First-principles data

r²SCAN+SOC gives Sc3SbBi2 (P-3m1) (on the lattice of Y3SbBi2) a calculated energy band gap of 0.00 eV.
HSEsol predicts that CoNi2Ga (P4/mmm) (-3% uniaxial strain along [001]) has a calculated energy band gap of 0.00 eV.
TPSS gives ZrW2S5Se (Cm) a calculated energy band gap of 0.00 eV.
hybrid DFT (HSE06) gives CuAlF6 (R-3) a calculated energy band gap of 3.77 eV.
HSE12s gives B3N2P (Imm2) (-0.5% biaxial strain in the (100) plane) a calculated energy band gap of 1.67 eV.
hybrid DFT (HSE06) predicts that SnSi2Ge3 (Cm) has a calculated energy band gap of 0.73 eV.
hybrid DFT (HSE06) gives trigonal silver dicyanamide (AgC2N3) a calculated energy band gap of 4.53 eV.
M08-HX gives BeCd3S4 (P-43m) a calculated energy band gap of 4.86 eV.
DFT (PBEsol) gives Sc2InN3 (Immm) (+1.6% biaxial strain in the (010) plane) a calculated energy band gap of 1.02 eV.
PBEsol+D3(BJ) predicts that BeSe (P42/mnm) has a calculated energy band gap of 2.77 eV. In experiments on BeSe (F-43m), the band gap is 4.2 eV.
rev-vdW-DF2 predicts that K2Li2SnTe4 (C222) has a calculated energy band gap of 0.45 eV.
hybrid DFT (HSE06) gives BaPbZr2O6 (Imm2) a calculated energy band gap of 4.75 eV.
hybrid DFT (HSE06) predicts that ordered SnS0.5Se1.5 (P-3m1) has a calculated energy band gap of 1.38 eV.
hybrid DFT (HSE06) predicts that V4C2AsSe (P-6m2) has a calculated energy band gap of 0.00 eV.
DD-RSH-CAM gives Na2CsNbO4 (I-42m) (on the lattice of Na2TlNbO4) a calculated energy band gap of 7.70 eV.
SCAN+rVV10 predicts that Te2As2Se (C2/m) has a calculated energy band gap of 0.50 eV. Experiment gives Te2As2Se (amorphous) an optical gap of 0.83 eV (298 K, photon energy where absorption coefficient is about 8 cm-1, optical transmission).